Computed values

crystal, system, functional, remark, result
O vacancy in amorphous SiO2 stack with TaN(001) electrodes and 4.0 extra O per nm², "distance to the outermost electrode plane 5.8 Å, interface 2, in am-SiO2, coordination 2 Si, sheet density 8.0×10¹³ cm⁻²", LAK, one site in one model; not checked against measurements, "E_f at the electrode's EF (O2 molecule reference) 4.92 eV; O scavenging energy, site to electrode interstitial (negative if favorable) 2.76 eV; E_scav(O), this site → pre-existing V_N in the electrode (negative = exothermic) 3.07 eV; ΔE for O transfer from this site to the nearest interface (negative = exothermic) 1.08 eV"
Sr-for-Al substitution in the Mo(110)/a-Al2O3/Mo(110) stack (excess O: 6.2 nm⁻²), "at interface 1, 2.4 Å from the electrode's outer plane, bonded to 5 O, 8.9×10¹³ per cm²", HSE06 hybrid DFT, one site in one model; a hybrid's energy for a metal is a doubtful reference; not checked against measurements, formation energy at the electrode's Fermi level (against fcc Sr and fcc Al) 1.68 eV
La on Ru's site in a stack of amorphous Al2O3 between Ru(0001) electrodes, "in the electrode's outer plane at interface 1, at a site bonded to 1 O + 9 Ru, 10.5×10¹³ per cm²", LAK, one site in one model; not checked against measurements, "formation energy at the electrode Fermi level, referenced to dhcp La and hcp Ru -0.09 eV"